Simulation summary

transition-state theory on optB88-vdW//r²SCAN+rVV10 run on clean C54-TiSi2(001), reaction Ru(tmm)(CO)3 → Ru(tmm)(CO)2* + CO* (Ru(tmm)(CO)3 = tricarbonyl(trimethylenemethane)ruthenium) at a full inhibitor layer of acetylacetone (enol) (bound by Hacac → C5H7O2* + H*; 2.6 per nm²), less one molecule per cell,, 1.57 nm² cell, gas at 10 Pa (remark: not checked against measurements; from a constrained structure, not a true saddle; the inhibitors move aside, over an unknown barrier; the slab has a lower form; with estimated vibrations) finished: activation energy of the reaction from the adsorbed state, from the local Arrhenius slope at 250 °C = 0.27 eV, log10 of the rate constant from the adsorbed state in s⁻¹ at 250 °C = 10.5, base-10 logarithm of the per-site forward rate in s⁻¹ at 250 °C, assuming no reverse reaction = 4.2
transition-state theory on optB88-vdW//r²SCAN+rVV10 run on Mo(110) (clean surface), reaction [O]* + Mo(CO)6 → [O]Mo(CO)5* + CO at a full inhibitor layer of butanoic acid (bound by nPrCOOH → C4H7O* + O* + ½ H2; 3.9 per nm²), 1.54 nm² cell, gas at 10 Pa (remark: not checked against measurements; an unconfirmed saddle; with estimated vibrations) finished: activation energy of the reaction from the adsorbed state, from the local Arrhenius slope at 250 °C = 1.79 eV, log10 of the rate constant from the adsorbed state in s⁻¹ at 250 °C = -8.3, base-10 logarithm of the reverse rate coefficient in s⁻¹ at 250 °C = 6.5, log10 of the reaction probability per impingement at T = 250 °C = -19.8
transition-state theory on optB88-vdW//r²SCAN+rVV10 run on amorphous Si3N4 with 4.3 NH2 and 4.3 NH per nm², reaction [C5H7O2]* + HfCpCl3 → Cl* + [C5H7O2]Hf(C5H5)Cl2 (HfCpCl3 = trichloro(cyclopentadienyl)hafnium) at a full inhibitor layer of acetylacetone (enol) (bound by Hacac + NH2* → C5H7O2* + NH3; 3.4 per nm²), 1.16 nm² cell, gas at 10 Pa (remark: not checked against measurements; from a constrained structure, not a true saddle; its edge-sharing tetrahedra may be unusually reactive; one patch of a glass that a learned potential made; the slab has a lower form; with estimated vibrations) finished: activation energy of the reaction from the adsorbed state, from the local Arrhenius slope at 250 °C = 4.43 eV, log10 of the rate constant from the adsorbed state in s⁻¹ at 250 °C = -29.6, log10 of the reaction probability per impingement at T = 250 °C = -38.7
transition-state theory on r²SCAN+rVV10 run on amorphous SiO2 film surface with an areal OH density of 4.1/nm², reaction O-H* + Ta(NtBu)(NMe2)3 → O-Ta(NtBu)(NMe2)2* + HNMe2 (Ta(NtBu)(NMe2)3 = (tert-butylimido)tris(dimethylamido)tantalum), 1.45 nm² cell, gas at 10 Pa (remark: this method missed its lab check on sticking probabilities; a lower path may exist; one patch of a glass that a learned potential made; the saddle may be that of another motion; the slab has a lower form) finished: activation energy of the reaction from the adsorbed state, from the local Arrhenius slope at 250 °C = 0.24 eV, log10 of the pre-exponential factor for the reaction from the adsorbed state in s⁻¹ at 250 °C = 12.2, log10 of the rate constant from the adsorbed state in s⁻¹ at 250 °C = 9.8, base-10 logarithm of the reverse rate coefficient in s⁻¹ at 250 °C = 4.8, log10 of the reaction probability per impingement at T = 250 °C = 0.0
transition-state theory on optB88-vdW//r²SCAN+rVV10 run on amorphous HfO2 film surface with an areal OH density of 6.7/nm², reaction C2H3O2* + H2 → AcOH + H* at a full inhibitor layer of acetic acid (bound by AcOH + OH* → C2H3O2* + H2O; 6.7 per nm²), 1.19 nm² cell, gas at 10 Pa (remark: r2SCAN+rVV10 missed its lab check on layers' densities and losses; an approximate top, which may be no true saddle; an unconfirmed saddle; one patch of a glass that a learned potential made; with estimated vibrations) finished: activation energy of the reaction from the adsorbed state, from the local Arrhenius slope at 250 °C = 2.11 eV, log10 of the rate constant from the adsorbed state in s⁻¹ at 250 °C = -8.8, base-10 logarithm of the reverse rate coefficient in s⁻¹ at 250 °C = 11.5, log10 of the reaction probability per impingement at T = 250 °C = -22.0
transition-state theory on optB88-vdW//r²SCAN+rVV10 run on amorphous TiO2 film surface with an areal OH density of 4.1/nm², reaction O-H* + MoCl5 → O-MoCl4* + HCl, 1.46 nm² cell, gas at 10 Pa (remark: r2SCAN+rVV10 missed its lab check on sticking probabilities; includes a surface proton's move; one patch of a glass that a learned potential made; with estimated vibrations) finished: activation energy of the reaction from the adsorbed state, from the local Arrhenius slope at 250 °C = 0.50 eV, log10 of the rate constant from the adsorbed state in s⁻¹ at 250 °C = 7.9
transition-state theory on HSE06-D3(BJ)//r²SCAN+rVV10 run on amorphous Al2O3 with 7.2 OH per nm², reaction [C6H6N]* + MoOF4 → F* + [C6H6N]MoOF3 at a full inhibitor layer of aniline (bound by aniline + OH* → C6H6N* + H2O; 4.5 per nm²), 1.11 nm² cell, gas at 10 Pa (remark: not checked against measurements; from a constrained structure, not a true saddle; one patch of a glass that a learned potential made; the slab has a lower form; the top may be a constrained point on the way into the layer; with estimated vibrations) finished: activation energy of the reaction from the adsorbed state, from the local Arrhenius slope at 400 °C = 0.87 eV, log10 of the rate constant from the adsorbed state in s⁻¹ at 400 °C = 5.7, log10 of the reaction probability per impingement at T = 400 °C = -8.8
transition-state theory on ωB97M-V//r²SCAN+rVV10 run on amorphous Ta2O5 film surface with an areal OH density of 4.7/nm², reaction Ru(chd)(CO)3 → Ru(chd)(CO)2* + CO (Ru(chd)(CO)3 = tricarbonyl(1,3-cyclohexadiene)ruthenium), 1.27 nm² cell, gas at 10 Pa (remark: r2SCAN+rVV10 missed its lab check on sticking probabilities; a lower path may exist; one patch of a glass that a learned potential made; the slab has a lower form) finished: activation energy of the reaction from the adsorbed state, from the local Arrhenius slope at 250 °C = 1.60 eV, log10 of the rate constant from the adsorbed state in s⁻¹ at 250 °C = -2.3, base-10 logarithm of the reverse rate coefficient in s⁻¹ at 250 °C = 8.2, log10 of the reaction probability per impingement at T = 250 °C = -10.6
transition-state theory on r²SCAN+rVV10 run on W(110) (clean surface), reaction AlMe3 → C3H8Al* + H* (by C-H scission; AlMe3 = trimethylaluminium) at a full inhibitor layer of (dimethylamino)trimethylsilane (bound by SiMe3(NMe2) → SiC5H14N* + ½ H2; 2.0 per nm²), 1.48 nm² cell, gas at 10 Pa (remark: not checked against measurements; from a constrained structure, not a true saddle; other bonds change too; the top may be a constrained point on the way into the layer; with estimated vibrations) finished: activation energy of the reaction from the adsorbed state, from the local Arrhenius slope at 250 °C = 0.33 eV, log10 of the pre-exponential factor for the reaction from the adsorbed state in s⁻¹ at 250 °C = 12.1, log10 of the rate constant from the adsorbed state in s⁻¹ at 250 °C = 8.9, base-10 logarithm of the reverse rate coefficient in s⁻¹ at 250 °C = -8.3, log10 of the reaction probability per impingement at T = 250 °C = -3.0
transition-state theory on rev-vdW-DF2//r²SCAN+rVV10 run on bare Cu(111), reaction Hf(NMe2)4 → C8H23HfN4* + H* (by C-H scission; Hf(NMe2)4 = tetrakis(dimethylamido)hafnium) at a full inhibitor layer of pyrrole (bound by pyrrole → C4H4N* + ½ H2; 4.0 per nm²), 1.48 nm² cell, gas at 10 Pa (remark: not checked against measurements; the inhibitors move aside, over an unknown barrier; with estimated vibrations) finished: activation energy of the reaction from the adsorbed state, from the local Arrhenius slope at 250 °C = 0.96 eV, log10 of the rate constant from the adsorbed state in s⁻¹ at 250 °C = 0.7, base-10 logarithm of the reverse rate coefficient in s⁻¹ at 250 °C = 8.9, log10 of the reaction probability per impingement at T = 250 °C = -12.3
transition-state theory on r²SCAN+rVV10 run on Ru(0001) (clean surface), reaction Ru(chd)(CO)3 → Ru(chd)(CO)2* + CO* (Ru(chd)(CO)3 = tricarbonyl(1,3-cyclohexadiene)ruthenium) at a full inhibitor layer of butylphosphonic acid (bound by BuPO3H2 → PC4H10O3* + ½ H2; 5.7 per nm²), 1.57 nm² cell, gas at 10 Pa (remark: not checked against measurements; a surface atom is drawn up, over an unknown barrier; from a constrained structure, not a true saddle; other bonds change too; the reference layer relaxed to a lower form; the top may be a constrained point on the way into the layer; with estimated vibrations) finished: activation energy of the reaction from the adsorbed state, from the local Arrhenius slope at 250 °C = 6.35 eV, log10 of the rate constant from the adsorbed state in s⁻¹ at 250 °C = -51.0, log10 of the reaction probability per impingement at T = 250 °C = -64.4
transition-state theory on optB88-vdW//r²SCAN+rVV10 run on bare TiN(100), reaction [C4H9S]* + Ru(C6H6)(chd) → [C4H9S]Ru(C6H6)* + chd (Ru(C6H6)(chd) = (benzene)(1,3-cyclohexadiene)ruthenium) at a full inhibitor layer of butanethiol (bound by BuSH → C4H9S* + ½ H2; 5.6 per nm²), less one molecule per cell,, 1.78 nm² cell, gas at 10 Pa (remark: not checked against measurements; a higher saddle may lie on the way; from a constrained structure, not a true saddle; the reference layer relaxed to a lower form; with estimated vibrations) finished: activation energy of the reaction from the adsorbed state, from the local Arrhenius slope at 250 °C = 4.17 eV, log10 of the rate constant from the adsorbed state in s⁻¹ at 250 °C = -27.1, log10 of the reaction probability per impingement at T = 250 °C = -38.3
transition-state theory on HSE06-D3(BJ)//r²SCAN+rVV10 run on 2×1-reconstructed Si(100) with both atoms of each dimer terminated by one Cl apiece, reaction Cl* + PH2(tBu) → PH(tBu)* + HCl (PH2(tBu) = (tert-butyl)phosphine), 1.18 nm² cell, gas at 10 Pa (remark: r2SCAN+rVV10 missed its lab check on sticking probabilities; a higher saddle may lie on the way; the saddle may be that of another motion) finished: activation energy of the reaction from the adsorbed state, from the local Arrhenius slope at 250 °C = 0.96 eV, log10 of the rate constant from the adsorbed state in s⁻¹ at 250 °C = 1.1, base-10 logarithm of the reverse rate coefficient in s⁻¹ at 250 °C = 6.3, log10 of the reaction probability per impingement at T = 250 °C = -12.7
transition-state theory on rev-vdW-DF2//r²SCAN+rVV10 run on Cu2O(100) with 5.6 bridging OH per nm² (a model of copper's native oxide), reaction O-H* + Mo(NtBu)2(NMe2)2 → O-Mo(NtBu)2(NMe2)* + HNMe2 (Mo(NtBu)2(NMe2)2 = bis(tert-butylimido)bis(dimethylamido)molybdenum), 1.43 nm² cell, gas at 10 Pa (remark: this method missed its lab check on sticking probabilities) finished: activation energy of the reaction from the adsorbed state, from the local Arrhenius slope at 250 °C = 0.33 eV, log10 of the rate constant from the adsorbed state in s⁻¹ at 250 °C = 7.7, base-10 logarithm of the reverse rate coefficient in s⁻¹ at 250 °C = 5.1, log10 of the reaction probability per impingement at T = 250 °C = -4.2